Computed values

## WC (Fm-3m)
PBEsol results
density of states within about 0.4 eV of the Fermi level: 0.509 states/eV per atom
highest zone-centre vibration of the computed cell: 533.4 cm⁻¹

## Nb2SeS3Br4 (No. 8), atomically thin sheet, 1L
r2SCAN+D3(BJ) results
electron affinity: 4.16 eV

## beta-tritin tetranitride
HSE06 results
calculated band gap: 1.38 eV
experiment: Sn3N4 (γ, spinel, Fd-3m): band gap = 1.6 eV (direct, approximate)

## IrAuIn4 (No. 166)
PBE results
lattice constant a: 4.621 Å
lattice constant c: 22.70 Å
density: 10.07 g/cm³
mean distance to the nearest neighbour: 2.776 Å
shortest distance between two atoms: 2.738 Å

## (0 0 1)-oriented C49 hafnium disilicide surface, thickness t = 9.1 Å
PBE results
surface energy: 1.50 J/m2

## ordered Sn0.2Ge0.8 (No. 44)
GFN1-xTB (tight binding) results
shear modulus (Hill average): 30.88 GPa
Young's modulus (Hill average): 80.60 GPa
Poisson's ratio (Hill average): 0.305
Vickers hardness (empirical estimate): 4.662 GPa

## PtPdSi2 (No. 11), Fe substitutional on Pd (Fe_Pd), biaxially strained by -3% in the ordered crystal's own (010) plane, 1 out of 8
PBEsol results
substitution energy: -0.08 eV

## PbSiCTe (No. 160), atomically thin sheet, number of layers: 2
r2SCAN+rVV10 results
remark: doubtful
electron affinity: 3.72 eV

## Sn2PtS3Se3 (No. 8)
r2SCAN+rVV10 results
mean spacing of the layers: 5.901 Å

## (0 0 1)-oriented baddeleyite titanium(IV) oxide surface, thickness t = 5.0 Å
PBE results
mean distance to the nearest neighbour: 1.817 Å
distance between the film's outermost nuclei: 4.217 Å
shortest distance between two atoms: 1.784 Å

## CuSe2 (Pnnm), (010) surface, 12.5 Å film
PBEsol results
work function: 5.19 eV

## Tl3VSeS3 (No. 160)
MACE-MPA-0 (machine-learned potential) results
bulk modulus: 26 GPa

## ordered Mg0.4Zn0.6O (No. 160)
r²SCAN results
remark: doubtful: it includes the strain energy of another functional's geometry
formation energy: -2.14 eV/atom

## Ti2NP (R-3m), (11-20) surface, 6.4 Å film
PBE results
mean distance to the nearest neighbour: 2.150 Å
distance between the film's outermost nuclei: 5.458 Å
shortest distance between two atoms: 2.040 Å

## ZrO2 (P42/nmc), (101) surface, 8.8 Å film
PET-MAD-S 1.6 (machine-learned potential) results
surface energy: 1.26 J/m2
experiment: ZrO2 (tetragonal, P42/nmc): mean surface energy = 0.9 J/m² (powder, nanostructure, surface enthalpy, nanocrystalline, area from XRD crystallite size, oxide melt solution calorimetry)

## w-indium mononitride, neutral interstitial C atom (C_i), 36-atom supercell
r²SCAN results
largest shift of a host atom: 0.915 Å

## (1 1 0)-oriented ordered Zr0.5Ti0.5N surface (No. 123), thickness t = 6.6 Å
PBEsol results
surface energy: 1.46 J/m2

## (11-20)-oriented FeNiCu surface (No. 156), thickness t = 3.7 Å
PBEsol results
work function: 4.39 eV

## Zn2Al3 (C2/m)
PBEsol results
density of states within about 0.4 eV of the Fermi level: 0.345 states/eV per atom

## KCoNiIn9 (No. 187)
MACE-MPA-0 (machine-learned potential) results
volume: 24.7 Å³/atom

## W3MoSe6Te2 (Pm), neutral Te-on-Se antisite (site 4 of 6), 24-atom cell
PBE+D3(BJ) results
mean outward shift of the defect site's first shell of neighbours: 0.034 Å
largest shift of a host atom: 0.035 Å

## MoCrO5S (No. 6), atomically thin sheet, number of layers: 2
PBE+D3(BJ) results
remark: doubtful
ionization energy: 7.92 eV

## ordered In0.5Al0.5P0.75Sb0.25 (No. 6), As substitutional on P (As_P) (site 2 of 3), substituted fraction x = 1/12
PBE results
calculated widest gap near the Fermi level: 0.827 eV
calculated gap between filled and empty levels: 0.827 eV

## iron diantimonide (FeSb2) (No. 58), (0 0 1) surface, thickness t = 7.8 Å
r²SCAN results
remark: doubtful
density of states within about 0.2 eV of the Fermi level: 0.687 states/eV per atom